DFT results

## a free-standing (10-10) film of 8 cation layers cut from wurtzite (P63mc) AlN, bare
r2SCAN+rVV10 results
remark: not checked against measurements
CN_eff (cation layer 1 from the surface, two-face average): 3.4
CN_eff (cation layer 2 from the surface, two-face average): 4.0
CN_eff (cation layer 3 from the surface, two-face average): 4.0
CN_eff (cation layer 4 from the surface, two-face average): 4.0

## cleavage of SiH3SiHSiH3* into SiH3SiH* and SiH3* on PtSi(011) terminated by Si (axis convention b < a < c)
rev-vdW-DF2 results
remark: an earlier saddle may be higher
breaking Si–Si bond length in the transition state: 3.04 Å
imaginary frequency of the transition state (magnitude, rigid slab): 44 cm^-1
Bader charge on the adsorbate in the transition state (net): 0.54 e
ZPE correction to Ea,fwd: -0.03 eV

## bare Ir(111), surface Ir atom (bonded to H and 9 Ir, and to C and B of the adsorbate; 0.1 Å above the adsorbate-free surface's top heavy atom) beside reacted BMe3 (split into C2H6B (on Ir) and CH3 (on Ir)), coverage 0.98 per nm²
PBEsol ΔSCF on r2SCAN+rVV10 geometries results
remark: its lab check passed, but had no case like this; other products may be lower
Ir 4f7/2 core-level binding energy (CLBE, Fermi-level reference, aligned to one measured peak): 60.67 eV
EB(Ir 4f7/2) − EB(substrate Ir 4f7/2): -0.14 eV

## near-interfacial O vacancy in the Al2O3/In0.5Ga0.5As(001) heterostructure (As-terminated substrate), 1.0 Å into the amorphous Al2O3 from interface 1, the upper As-terminated (001) face of In0.5Ga0.5As against Al2O3, total charge +1, reaction: H in the O vacancy → the vacancy + H on a nearby anion
HSE06 + transition-state theory with a kT/h prefactor results
remark: one path at one site in one model; more than one step, with one saddle converged; not checked against measurements
base-10 logarithm of the zero-point-corrected forward rate in s⁻¹ at 125 °C: -11.6
base-10 logarithm of the zero-point-corrected forward rate in s⁻¹ at 400 °C: -1.4
log10(k_reverse [s⁻¹]) at 125 °C, incl. ZPE: 8.2
log10(k_reverse [s⁻¹]) at 400 °C, incl. ZPE: 10.3

## cleavage of hydrogen from surface-bound CHNH, with HCN and H both staying adsorbed, on θ-CuAl2(001) terminated by aluminum
rev-vdW-DF2 results
remark: this method missed its lab check
activation energy from the adsorbed reactant: 1.65 eV

## adsorbed OH on bare Rh(111), undissociated, 1.01 molecules/nm²
RPBE results
remark: the same calculation in r2SCAN+rVV10 missed its lab check
adsorption energy, negative when adsorption is favourable: -2.47 eV

## AlSb, phosphorus atom occupying an antimony lattice site, dopant-favourable growth limit, (Δμ_P, Δμ_Sb) = (-1.46, -0.48) eV with respect to the elements
r2SCAN+rVV10 with HSE06 band edges results
remark: not checked against measurements
formation energy at the VBM for charge state 0: 0.43 eV
defect formation energy at mid-gap: 0.43 eV

## amorphous In-Zn oxide (In:Zn = 2:1), O atom (neighbours In at 2.13 Å (which has 6 O), In at 2.18 Å (3 O), In at 2.22 Å (5 O), In at 2.32 Å (5 O); 2.04 Å from the defect) at an O vacancy holding one H (charge -1; as H on metal; the missing O was bonded to 3 In and 1 Zn; nearest metals In at 1.8 Å, In at 2.0 Å, Zn at 2.1 Å, In at 3.2 Å and In at 3.4 Å)
r²SCAN results
remark: such values missed their lab check; a learned potential made the glass; it may ionize in a larger cell; metals trap two of the electrons, and in HSE06 such forms are almost never as stable as charge +1; includes a lasting rearrangement of the glass
¹⁷O NMR quadrupolar coupling parameter C_Q: -3.11 MHz
quadrupolar asymmetry parameter ηQ: 0.35

## decomposition of surface-bound SiFI3 to SiFI2* and I* on Ru/Si-terminated CsCl-type RuSi (110)
r2SCAN+rVV10//rev-vdW-DF2 results
remark: not checked against measurements
reaction energy for separately adsorbed reactants and products: -2.10 eV

## TaOI⁺ formation from gas-phase TaOI2 (e⁻ + TaOI2 → TaOI⁺ + I + 2e⁻)
PBE0-D3(BJ)//ωB97X-D3(BJ) results
remark: not checked against measurements
Eth (thermochemical, 0 K): 11.47 eV

## OH-terminated amorphous Al2O3 (7.2 OH nm⁻²), F atom (bonded to Xe, and to Al of the surface) of intact adsorbed XeF2, θ = 0.90 nm⁻²
r2SCAN ΔSCF on r2SCAN+rVV10 geometries results
remark: not checked against measurements; one small patch, and a learned potential made the glass; the surface is metastable, as it has a lower form; at best metastable, as a reacted form is lower
F 1s initial-state shift vs. Xe-bound F in XeF2(g): 0.99 eV

## hcp Re (P63/mmc)
PBEsol + Boltzmann transport with electron-phonon scattering results
remark: the lattice has imaginary phonons at 295 K in one or more functionals
ρa(295 K), phonon-limited: 13.9 μΩ·cm
electron-phonon resistivity at 295 K along [001]: 9.74 μΩ·cm
resistivity due to phonon scattering at T = 295 K (1/σ_avg, with σ averaged over directions): 12.2 μΩ·cm
phonon-limited electron mean free path at 295 K, calculated as ρλ divided by the phonon-limited resistivity: 4.80 nm

## a-InGaZnO4 (cooling rate 270 K/ps), O atom (bonded to 2 In, 1 Ga and 1 Zn; 2.79 Å from the defect) at an O vacancy holding two H (charge +2; as one H on metal and a hydroxyl; the missing O was bonded to 2 In and 2 Zn; nearest metals Zn at 1.7 Å, Zn at 1.9 Å, In at 2.9 Å, In at 3.4 Å and Ga at 3.5 Å)
r²SCAN results
remark: not checked against measurements; a learned potential made the glass; includes a lasting rearrangement of the glass; without the cell's charged background, about 0.2 eV higher per unit of positive charge; with the core hole its sign may differ
O 1s XPS binding energy shift (initial-state approximation) referenced to the mean of all O sites in the defect-free film: 0.16 eV
change in the atom's initial-state O 1s binding energy on introducing the defect: 0.09 eV

## HfCl4 adsorbed on hydroxylated monoclinic HfO2(-111), with 2.3 terminal OH, 2.3 bridging OH and 2.3 H2O per nm², coverage 0.76 per nm², intact
RPBE-D3//r2SCAN+rVV10 results
remark: not checked against measurements; a bond of the surface opens
adsorption energy, negative when adsorption is favourable: -1.99 eV

## gas-phase silylation reaction SiBr4 + SiH4 → SiH3SiBr3 + HBr
transition-state theory with Eckart tunneling on PBE0-D3(BJ)//ωB97X-D3(BJ) results
remark: not checked against measurements
log₁₀[k∞(100 °C)/(cm³ molec⁻¹ s⁻¹)]: -43.8
log₁₀[k∞(200 °C)/(cm³ molec⁻¹ s⁻¹)]: -37.2
log₁₀[k∞(300 °C)/(cm³ molec⁻¹ s⁻¹)]: -32.8
log₁₀[k∞(400 °C)/(cm³ molec⁻¹ s⁻¹)]: -29.7

## GaP (F-43m), O interstitial at the P-core Lomer dislocation, Burgers vector 1/2⟨110⟩, line along ⟨110⟩, glide plane (001), core structure: 5/7 ring, one defect per 15.4 Å of line
dielectric-dependent r2SCAN hybrid on r2SCAN geometries results
remark: the same calculation in r2SCAN missed its lab check in Si; the crystal between the cell's cores is strongly sheared
binding energy to the dislocation in charge state 0 (positive = attractive): 1.38 eV

## the reaction SiHBr* → SiBr* + H* on ZrSi2(021)
non-spin-polarized r2SCAN+rVV10//rev-vdW-DF2 in VASP results
remark: the same calculation in rev-vdW-DF2 missed its lab check; these minima needn't be the lowest
intrinsic forward barrier from the minimum immediately before the transition state: 0.273 eV
Ea,rev from the local minimum directly following the TS: 0.189 eV

## Ni2Si (Pnma), randomly located silicon vacancy defects (V_Si), Si-site fraction 19%, overall site fraction 6.2/100, no phonons, direction-averaged
r2SCAN + Kubo-Greenwood on PBEsol geometries results
remark: not checked against measurements
electrical resistivity in the T → 0 limit: 101 μΩ·cm
concentration-normalised residual resistivity of the defects: 16 μΩ cm per % of sites

## P-4m2 Si3Ge with 2.08% of the Si atoms replaced by P (7.5×10²⁰ cm⁻³), ordered alloy, periodic array of neutral dopants, site beside 4 Si, at the undoped r2SCAN lattice, site symmetry -42m, no spin-orbit coupling
r²SCAN results
remark: not checked against measurements; another form is close in energy, and other methods may prefer it; the sampled k-points may miss some valleys
EF − E_CBM of the pure host at equal electron concentration with a homogeneous compensating background charge: 0.397 eV

## amorphous Si3N4, surface groups: 4.3 NH2/nm² + 4.3 NH/nm², bis(2,4-dimethylpentadienyl)ruthenium adsorbed on a full inhibitor layer of acetylacetone (enol) (bound by Hacac + NH2* → C5H7O2* + NH3; 3.4 per nm²), lateral cell area: 1.16 nm²
r2SCAN+rVV10 results
remark: one patch of a glass that a learned potential made; the slab has a lower form
shortest H···H distance between the molecule and an inhibitor: 2.17 Å
precursor Ru height relative to the top of the undisturbed layer (highest heavy atom): 2.2 Å
net Bader charge of the adsorbed molecule: 0.01 e

## clean TiN(100) surface, reaction HexSH → SH* + C6H13* (HexSH = hexanethiol), lateral cell area: 1.16 nm²
r2SCAN+rVV10 results
remark: crowded by its periodic images
dTS(C–S) of the bond cleaved in the reaction: 2.60 Å
lower bound on the imaginary frequency of the transition state: 209 cm^-1

## clean Si0.25Ge0.75(001)-2×1, band of the antisymmetric deformation of GeH3 bonded to Si (2 modes per cell) at the reacting site after the step GeH4(g) → GeH3* + H* (at the two atoms of one dimer (bare Si and bare Si)), 2.5 nm² cell
r2SCAN+rVV10 results
remark: the product may have lower forms
intensity-weighted harmonic frequency ΣI_iω_i/ΣI_i: 877 cm^-1
harmonic wavenumber after deuteration (H → D): 623 cm^-1

## InP (F-43m), shear displacement of 1/2[1-10] across the (111) slip plane, shuffle-set slip, εzz = −3% (z along the slip-plane normal), with the work term for the corresponding constant stress
r²SCAN results
remark: not checked against measurements
unstable stacking fault energy γ_usf with relaxation only normal to the slip plane: 1008 mJ/m²
normalised shear displacement at the peak of the γ-line, out-of-plane relaxation only: 0.5
ideal shear strength (atoms relaxed only normal to the slip plane): 8.22 GPa

## Si(100)-(2×1) surface with every surface dimer terminated by one F per atom, etch step (*Si)2(*SiF)Si• + Cl2(g) → (*Si)2(*SiF)SiCl + Cl(g) (the dangling bond taking Cl from Cl2), lateral cell area of 1.18 nm²
HSE06-D3(BJ)//r2SCAN+rVV10 results
remark: not checked against measurements; without the halogen atom's spin-orbit coupling
ΔE_ads before reaction (negative if bound): -0.33 eV

## ZnO, nitrogen atom occupying an oxygen lattice site adjacent to a nitrogen atom occupying an oxygen lattice site, charge +2, C1 symmetry, local vibrational mode: the only one, mainly a stretch of N-N
r²SCAN results
remark: its lab check passed, but had no case like this; the structure may be metastable in r2SCAN; the structure changed as it relaxed
harmonic vibrational wavenumber: 2245 cm^-1
harmonic frequency with ¹⁵N substituted for ¹⁴N at both N atoms of the defect: 2169 cm^-1

## reactant complex of the gas-phase abstraction Rh(C2H4)2(acac) + OH → Rh(CH3C(O)CHC(CH2)O)(C2H4)2 + H2O, doublet; acac: acetylacetonate
ωB97M-V//ωB97X-D3(BJ) results
remark: not checked against measurements
relative enthalpy at 298 K (vs. separated reactants): -108.8 kJ/mol

## Be and Ti co-doped wurtzite AlN (25% and 25% of cation sites, respectively), unstressed single-domain crystal, disorder represented by a single Al24Be12Ti12N48 quasirandom cell
HSE results
remark: not checked against measurements; linear only in small strains
elastic constant C11: 318 GPa
elastic constant C12: 140 GPa
elastic constant C13: 117 GPa
elastic constant C33: 184 GPa
elastic constant C44: 115 GPa

## gas-phase dissociation HfMeCl⁻ → HfMe⁻ + Cl
ωB97M-V//ωB97X-D3(BJ) results
remark: not checked against measurements
dissociation energy D_0: 6.00 eV

## Mg3Pt2Al (Fd-3m), r²SCAN geometry
r2SCAN + Boltzmann transport with a constant mean free path results
remark: this method missed its lab check; the bands' parts of the mean Hall coefficient nearly cancel, so unequal scattering could change even its sign
295 K Hall concentration (unsigned, from the mean Hall coefficient): 7.58 ×10²² cm⁻³
μH/λ at 295 K (mean free path λ in nm): 0.459 cm² V⁻¹ s⁻¹

## the reaction TaH3(Cp)* → TaH2(Cp)* + H* on N-terminated ε-TaN(10-11)
harmonic transition-state theory on RPBE//rev-vdW-DF2 results
log10(k1/s⁻¹), forward step, T = 200 °C: 8.1
log10(k1/s⁻¹), forward step, T = 300 °C: 9.1
log10(k1/s⁻¹), forward step, T = 400 °C: 9.8
log10(k_rev/s⁻¹) at 300 °C, per site at unit coverages: 4.1

## LaAuAl3 (I4mm), r²SCAN geometry
PBEsol + Boltzmann transport with a constant mean free path results
remark: the same calculation in r2SCAN missed its lab check
low-field ordinary Hall constant at 295 K for a field applied along the a direction (positive if hole-like): 3.60 ×10⁻¹⁰ m³/C
low-field ordinary Hall coefficient RH at 295 K for B ∥ c: 4.43 ×10⁻¹⁰ m³/C
directional mean of the ordinary Hall coefficient for ωcτ ≪ 1 at 295 K (RH < 0 for electrons): 3.88 ×10⁻¹⁰ m³/C

## gas-phase dissociative electron attachment e⁻ + SnF4(SMe2) → SnF3(SMe2)⁻ (as loosely held pieces) + F
ωB97M-V//ωB97X-D3(BJ) results
remark: not checked against measurements
Eth (thermochemical, 0 K): 0.94 eV